First-principles data

Ru in P63/mmc, solute Al on the (0001) surface, unreconstructed, with the B step (close-packed, with a triangular microfacet), on the vicinal (01-19) surface with terraces 10.5 Å wide on average, between A and B steps in turn, one Al per 8.1 Å of step, with Al in place of a step-edge Ru atom
functional: DFT (PBEsol)
height relative to the unrelaxed step edge: -0.03 Å
lateral distance from the unrelaxed step edge (positive towards the lower terrace): -0.07 Å
d_min(Al-Ru): 2.62 Å

Cu in Fm-3m, In solute atom at the (111) surface, In substituting for a surface-layer Cu atom at the foot of the close-packed B-type step (triangular microfacet) on unreconstructed vicinal (332), terrace width 11.7 Å, one In per 7.6 Å of step
functional: DFT (PBEsol)
height relative to the unrelaxed step edge: -1.83 Å
lateral distance from the unrelaxed step edge (positive towards the lower terrace): 0.91 Å
d_min(In-Cu): 2.55 Å